Computed values

Zn5CdS2Se4 (No. 1) / DFT (r2SCAN) / cell volume per atom 22.6 Å3/atom
zinc germanium diphosphide (No. 25) / DFT (r2SCAN) / median photon energy hν for optical transitions 4.478 eV / energy difference ΔE with respect to the I-42d ordered configuration 28.33 meV/atom
Al6MoO12 (No. 148) / mBJ / computed band-gap energy 3.03 eV
Tl2NbBr6 (C2/m) / PBEsol+DMFT / largest screened d-shell local moment in the paramagnetic phase 0.928 μB / largest instantaneous d-shell magnetic moment 1.681 μB
CsZnAs3O6 (No. 146) / HSE06@PBE / computed band-gap energy 4.22 eV
stannous sulfide, free-standing 2D crystal, on the lattice of SnSe / DFT (r2SCAN) (remark: doubtful: it relaxed to a cell whose proportions differ from the given one's by over 8%) / electron affinity 3.15 eV
SnSi5C6 (No. 115) / DFT (PBEsol) / Debye temperature ΘD from the average sound velocity 915.7 K
CoFe (No. 62) / DFT (PBEsol) / magnetic moment per atom 2.03 μB/atom [experimental value: CoFe (Pm-3m): saturation moment per atom 2.42 μB (ordered alloy)]
ordered Cs1.5Rb0.25K0.25HgP (No. 8) / mBEEF / electron effective mass m* 1.10 mₑ
PuIr2Si2 (No. 129), +2.25% uniaxial strain along [110] / DFT (r2SCAN) (remark: not the ground state) / cell volume per atom 17.0 Å3/atom
WPtNi2Al4 (No. 160), +1.5% uniaxial strain along [11-20] / r2SCAN+rVV10 / cell volume per atom 13.3 Å3/atom
VPd2Au (No. 166) / hybrid DFT (HSE06) / computed band-gap energy 0.00 eV
Fe3SnTe2 (No. 194) / r2SCAN+rVV10 / frequency of the lowest Γ-point optical mode (negative values denote imaginary frequencies) 17.89 cm-1
γ-InSe (R3m), +2.4% biaxial strain in the (10-10) plane, other dimensions held / MACE-MPA-0+D3(BJ) (machine-learned potential) / elastic strain energy 6.074 meV/atom / mean in-plane normal stress in the tension-positive convention 1.248 GPa
GdMgAsO (No. 129) / DFT (PBEsol) / highest spin moment of any atom 6.771 μB
Cr4Al3 (No. 139) / DFT (PBEsol) / cell volume per atom 12.5 Å3/atom
Na2SrO2 (No. 164) / DFT (r2SCAN) / cell volume per atom 15.0 Å3/atom
NaGaSb (No. 12) / DFT (PBEsol) / density 4.280 g/cm3 / mean nearest-neighbour (NN) spacing 2.762 Å / lattice parameter a 10.14 Å / cell length b 4.325 Å / unit cell dimension c 7.676 Å / conventional unit cell angle β 98.46 °
PuIn2 (Fd-3m) / hybrid DFT (HSE06) (remark: doubtful: the average over energy may be far from the value at the Fermi level itself, and can even change the other way) / D(E) averaged from about 0.2 eV below to about 0.2 eV above EF 0.837 states/eV per atom
YRhZn4 (No. 216) / PBEsol+DMFT / computed band-gap energy 0.38 eV
AgCu3Bi3 (No. 107) / DFT (r2SCAN) / cell volume per atom 21.1 Å3/atom
ordered AgSn0.5Si0.5Te2 (No. 1) / DFT (PBEsol) (remark: doubtful: the gap is so narrow that the bands may be crossed or inverted) / computed band-gap energy 0.06 eV
ordered GeTe0.5S1.5 (No. 5) / DFT (PBEsol) / absorption edge at α = 10 μm⁻¹ 2.034 eV / R(589 nm) 34.05 % / refractive index at 589 nm 3.697 / k (589 nm) 0.600 / refractive index at 193 nm 1.954 / k (193 nm) 1.918
W2CrMo (P4/mmm) / MACE-MPA-0 (machine-learned potential) / frequency of the lowest Γ-point optical mode (negative values denote imaginary frequencies) 129.7 cm-1
MgYRh2Si2 (No. 164) / hybrid DFT (HSE06) / D(E) averaged from about 0.2 eV below to about 0.2 eV above EF 0.310 states/eV per atom / isotropic shear modulus μ (Hill approximation) 67.59 GPa / VRH-averaged elastic modulus E 171.2 GPa / elastic tensor component C11 245.9 GPa / elastic tensor component C12 95.21 GPa / elastic tensor component C13 65.28 GPa
Zr8In4Zn3Ga (I4/mmm) / PET-OMat-S (machine-learned potential) / isotropic shear modulus μ (Hill approximation) 37.21 GPa / VRH-averaged elastic modulus E 98.44 GPa / elastic tensor component C11 127.2 GPa / elastic tensor component C12 72.78 GPa / elastic tensor component C13 78.55 GPa / elastic tensor component C33 118.7 GPa
lead manganese tungstate (No. 14) / TM (remark: not the ground state; doubtful: it includes the strain energy of another functional's geometry) / enthalpy of formation -1.72 eV per atom
C2H8MnN2O4Te2 (P21/c), at 8 GPa / DD-RSH-CAM / computed band-gap energy 3.39 eV
Hf2Sn2C3O (R-3m), at 15 GPa / PET-OMAD-S (machine-learned potential) / elastic tensor component C44 103.4 GPa / Voigt-Reuss-Hill Poisson ratio ν_VRH 0.281 / polycrystalline P-wave velocity 5.974 km/s / vt (polycrystal) 3.297 km/s / Debye temperature ΘD from the average sound velocity 477.2 K
HfGa2F8 (No. 12) / DFT (PBEsol) / vt (polycrystal) 2.056 km/s / Debye temperature ΘD from the average sound velocity 282.3 K
FeRh2S4 (No. 2), +2% uniaxial strain along [001], other dimensions held / hybrid DFT (HSE06) / magnetic moment per atom 0.00 μB/atom
BaPbTa2O6 (P4/mmm), -2% biaxial strain in the (001) plane / DFT (r2SCAN) / out-of-plane strain ε⊥ for the (001) orientation 1.291 %